Computed values

ordered Mg0.2Cd0.8Te (space group Imm2, no. 44) was studied in LDA, where its calculated energy band gap equals 0.70 eV.

Within rev-vdW-DF2, ordered Ge1.5Si1.5N4 (space group Pm, no. 6) (+1% uniaxial strain along [001], other dimensions held) is found to have a calculated energy band gap of 3.04 eV.

Al2S3 (space group P-3m1, no. 164) was studied in PBE0, where its calculated energy band gap equals 2.58 eV. Measurements on Al2S3 (α, P61) find a band gap of 4.1 eV (300 K).

ordered Hf0.5Zr0.5SSe (space group P1, no. 1) (P1 order with 50% unlike pairs) was studied in PBE, where its calculated energy band gap equals 1.78 eV.

Within GW (G0W0@PBE), ZnSiN2 (space group P3m1) is found to have a calculated energy band gap of 1.75 eV.

SnGaFe6 (space group P-6m2, no. 187) (at 5 GPa) was studied in PBE, where its calculated energy band gap equals 0.00 eV.

CaMgNH (space group I-4m2) (on the lattice of CaMgNF) was studied in mBJ, where its calculated energy band gap equals 2.41 eV.

Within GW (G0W0@PBE), Zr3SnO8 (space group I-42m) is found to have a calculated energy band gap of 5.01 eV.

GeSi2O6 (space group C2) (+2.4% biaxial strain in the (001) plane, other dimensions held) was studied in PBE, where its calculated energy band gap equals 4.45 eV.

NiRu2 (space group P-3m1, no. 164) was studied in LAK, where its calculated energy band gap equals 0.00 eV.

ZrAl2SrO6 (space group I-42m, no. 121) was studied in MS2, where its calculated energy band gap equals 3.08 eV.

RuFeCr2N (space group P4/mmm, no. 123) was studied in PW91, where its calculated energy band gap equals 0.00 eV.